| compound | case | functional | remark | O 1s XPS binding energy shift (initial-state approximation) referenced to the mean of all O sites in the defect-free film [eV] | defect-induced initial-state shift in the O 1s binding energy of the same atom [eV] |
|---|---|---|---|---|---|
| InGaZnO4 (amorphous, low density, 5.53 g/cm³) | O atom (bonded to 1 In and 2 Zn; 3.10 Å from the defect) at an O vacancy (charge +2; the missing O was bonded to 1 In, 2 Ga and 1 Zn; nearest metals In at 2.4 Å, Ga at 2.5 Å, Zn at 2.5 Å, Ga at 2.7 Å and Ga at 3.3 Å) | r2SCAN | not checked against measurements; a learned potential made the glass; without the cell's charged background, about 0.2 eV higher per unit of positive charge; with the core hole its sign may differ | -0.25 | 0.14 |
| amorphous indium zinc oxide with an atomic In:Zn ratio of 1:2 | O atom (bonded to 3 In and 1 Zn; to 2 In and 1 Zn without the defect; 3.57 Å from the defect) at an O vacancy holding one H (charge -1; as H on metal; the missing O was bonded to 2 In and 2 Zn; nearest metals Zn at 1.9 Å, Zn at 2.0 Å, In at 2.2 Å, In at 2.4 Å and Zn at 3.3 Å) | r2SCAN | not checked against measurements; a learned potential made the glass; it may ionize in a larger cell; metals trap two of the electrons, and in HSE06 such forms are almost never as stable as charge +1; without the cell's charged background, about 0.2 eV higher per unit of positive charge; with the core hole its sign may differ | -0.27 | 0.07 |
| amorphous InGaZnO_x (In/Ga/Zn molar ratio 3/1/2) | O atom (bonded to 3 In and 1 Ga; 3.29 Å from the defect) at an O vacancy holding two H (charge 0; as two H on metals; the missing O was bonded to 2 In, 1 Ga and 1 Zn; nearest metals In at 2.1 Å, In at 2.1 Å, Ga at 2.3 Å, Zn at 2.8 Å and Ga at 3.3 Å) | r2SCAN | not checked against measurements; a learned potential made the glass; includes a lasting rearrangement of the glass; with the core hole its sign may differ | 0.34 | -0.12 |
| amorphous indium zinc oxide with an atomic In:Zn ratio of 1:3 | O atom (of a hydroxyl; neighbours Zn at 1.93 Å (which has 4 O), Zn at 2.06 Å (3 O), In at 2.34 Å (6 O); H at 0.983 Å; 0.98 Å from the defect) at interstitial H (charge -1; as a hydroxyl; nearest metals Zn at 2.2 Å, Zn at 2.4 Å, Zn at 2.4 Å, In at 2.6 Å and Zn at 2.7 Å) | r2SCAN | not checked against measurements; a learned potential made the glass; it may ionize in a larger cell; metals trap two of the electrons, and in HSE06 such forms are almost never as stable as charge +1; includes a lasting rearrangement of the glass; without the cell's charged background, about 0.2 eV higher per unit of positive charge; with the core hole its sign may differ | 1.01 | 1.02 |
| amorphous Ga2O3 | O atom (bonded to 3 Ga; 2.30 Å from the defect) at interstitial H (charge -1; as a hydroxyl; nearest metals Ga at 2.4 Å, Ga at 2.4 Å, Ga at 2.8 Å, Ga at 3.2 Å and Ga at 3.4 Å) | r2SCAN | not checked against measurements; a learned potential made the glass; metals trap two of the electrons, and in HSE06 such forms are almost never as stable as charge +1; includes a lasting rearrangement of the glass; without the cell's charged background, about 0.2 eV higher per unit of positive charge; with the core hole its sign may differ | -0.32 | -0.89 |
| amorphous In-Ga-Zn oxide (In:Ga:Zn = 1:1:4) | O atom (bonded to 4 Zn; 3.59 Å from the defect) at an O vacancy (charge 0; the missing O was bonded to 4 Zn; nearest metals Zn at 1.7 Å, Zn at 1.9 Å, Zn at 1.9 Å, Zn at 3.0 Å and In at 3.4 Å) | r2SCAN | not checked against measurements; a learned potential made the glass; with the core hole its sign may differ | -0.24 | -0.19 |
| amorphous InGaZnO_x (In/Ga/Zn molar ratio 2/1/1) | O atom (bonded to 3 In; 3.36 Å from the defect) at interstitial H (charge +1; as a hydroxyl; nearest metals In at 2.6 Å, Ga at 2.6 Å, In at 2.6 Å, Ga at 2.6 Å and In at 2.9 Å) | r2SCAN | not checked against measurements; a learned potential made the glass; includes a lasting rearrangement of the glass; without the cell's charged background, about 0.2 eV higher per unit of positive charge; with the core hole its sign may differ | -0.27 | 0.10 |
| amorphous InGaZnO_x (In/Ga/Zn molar ratio 2/2/1) | O atom (bonded to 1 In, 1 Ga and 1 Zn; 1.67 Å from the defect) at interstitial H (charge +1; as a hydroxyl; nearest metals Ga at 2.3 Å, Ga at 2.4 Å, Ga at 2.6 Å, Zn at 2.7 Å and In at 2.7 Å) | r2SCAN | not checked against measurements; a learned potential made the glass; without the cell's charged background, about 0.2 eV higher per unit of positive charge; with the core hole its sign may differ | 0.40 | 0.46 |
| amorphous InGaZnO_x (In/Ga/Zn molar ratio 1/3/2) | O atom (bonded to 1 In and 2 Ga; 3.16 Å from the defect) at interstitial H (charge +1; as a hydroxyl; nearest metals Ga at 2.3 Å, Zn at 2.4 Å, Zn at 2.7 Å, Zn at 2.7 Å and Ga at 3.2 Å) | r2SCAN | not checked against measurements; a learned potential made the glass; without the cell's charged background, about 0.2 eV higher per unit of positive charge; with the core hole its sign may differ | 0.29 | 0.12 |
| amorphous InGaZnO_x (In/Ga/Zn molar ratio 10/1/1) | O atom (bonded to 2 In and 1 Ga; 2.66 Å from the defect) at an O vacancy holding two H (charge 0; as two H on metals; the missing O was bonded to 2 In, 1 Ga and 1 Zn; nearest metals Ga at 2.2 Å, Zn at 2.2 Å, In at 2.2 Å, In at 2.3 Å and In at 3.6 Å) | r2SCAN | not checked against measurements; a learned potential made the glass; with the core hole its sign may differ | 0.05 | 0.06 |
| amorphous In-Zn oxide (In:Zn = 1:5) | O atom (bonded to 2 In and 2 Zn; 2.97 Å from the defect) at an O vacancy (charge 0; the missing O was bonded to 1 In and 3 Zn; nearest metals Zn at 1.7 Å, Zn at 1.8 Å, Zn at 2.1 Å, In at 2.2 Å and Zn at 2.9 Å) | r2SCAN | not checked against measurements; a learned potential made the glass; it may ionize in a larger cell; with the core hole its sign may differ | 0.13 | 0.03 |
| amorphous InGaZnO_x (In/Ga/Zn molar ratio 4/1/1) | O atom (bonded to 3 In and 1 Ga; 2.73 Å from the defect) at an O vacancy holding two H (charge 0; as two H on metals; the missing O was bonded to 2 In, 1 Ga and 1 Zn; nearest metals Ga at 2.0 Å, In at 2.4 Å, Zn at 2.4 Å, In at 2.5 Å and In at 3.2 Å) | r2SCAN | not checked against measurements; a learned potential made the glass; with the core hole its sign may differ | 0.78 | 0.03 |